First-principles data

When the (031) surface plane of ScO [Pmmn, no. 59] is calculated with r²SCAN (remark: on (031), next to Sc), the activation barrier E_a for H2(ads) dissociation calculated with the r2SCAN functional is 0.01 eV, the final-state energy for H2 dissociation onto adjacent sites (r2SCAN) is -2.23 eV and the r2SCAN transition-state energy for H2 dissociation is -0.17 eV.
When the (100) surface plane of Zr4BN3 [Pm-3m, no. 221] is calculated with r²SCAN (remark: on the Zr2BN side of (100), next to B and Zr), the activation barrier E_a for H2(ads) dissociation calculated with the r2SCAN functional is 0.53 eV, the H2 dissociation barrier starting from the gas-phase molecule at the r2SCAN level is 0.335 eV, the final-state energy for H2 dissociation onto adjacent sites (r2SCAN) is 0.13 eV and the r2SCAN transition-state energy for H2 dissociation is 0.34 eV.
We ran r²SCAN on the (10-10) surface plane of TiCr2AlC2 [P6_3/mmc, no. 194] (remark: on (10−10), next to Cr) and found that its activation barrier E_a for H2(ads) dissociation calculated with the r2SCAN functional is 0.32 eV, its H2 dissociation barrier starting from the gas-phase molecule at the r2SCAN level is 0.02 eV and its r2SCAN transition-state energy for H2 dissociation is 0.02 eV.
We ran r²SCAN on the (10-10) surface plane of InTi3N2 [P6_3/mmc, no. 194] (remark: on (10−10), next to Ti) and found that its activation barrier E_a for H2(ads) dissociation calculated with the r2SCAN functional is 0.21 eV, its final-state energy for H2 dissociation onto adjacent sites (r2SCAN) is -0.93 eV and its r2SCAN transition-state energy for H2 dissociation is -0.03 eV.